Simulation summary

vacancy-ordered double perovskite Cs2SnCl6 [Fm-3m] | r2SCAN | lattice constant a 10.48 Å [expt.: a = 10.37 Å (K2PtCl6 type (J1_1))]
InAl5P6 [P3m1], neutral P vacancy (site 5 of 6), 48-atom cell | PBE+D3(BJ) (remark: doubtful: the moment doesn't fit the electron count, so bands are partly filled on this k-mesh) | computed gap between filled and empty levels 0.000 eV
Cl2 O1 Ru1, point defect Fe_Ru in a sheet, 11.1% Fe-doped, at an in-plane biaxial strain of -1% | PBE (remark: doubtful) | density of states within about 0.4 eV of the Fermi level 0.352 states/eV per atom | spin polarisation near the Fermi level -0.48 % | net spin moment of the cell 2.742 μB
Mo1 Nb1(110) surface [I4_1/amd, tetragonal], d_slab = 4.5 Å | LDA | mean distance to the nearest neighbour 2.529 Å | distance between the film's outermost nuclei 2.184 Å | shortest distance between two atoms 2.488 Å
gamma′-Cu3Al(100) surface, d_slab = 8.5 Å | PBEsol+D3(BJ) | work function 4.9 eV
Ga1 In1 O3 [R3c, rhombohedral], point defect Ge_Ga, 1 in every 8 substituted | PBEsol | lattice constant a 5.286 Å | lattice constant c 13.84 Å | mean distance from the doped site to its 6 nearest neighbours 1.953 Å | change in volume per atom 0.921 %
Hf1 N2 W1 [P-6m2, hexagonal], point defect Hf_W[0], 36-atom supercell | PBE | density of states within about 0.4 eV of the Fermi level 0.155 states/eV per atom
ε-indium(II) selenide, point defect As_Se (site 1 of 2), 6.25% As substitution | PBE+D3(BJ) | lattice constant a 4.062 Å | lattice constant c 16.30 Å | mean distance from the doped site to its 3 nearest neighbours 2.608 Å | change in volume per atom -0.679 %